Calculated properties

| formula | symmetry | functional | volume per atom [Å^3/atom] |
|---|---|---|---|
| GeO | Pca21 | r2SCAN+rVV10 | 16 |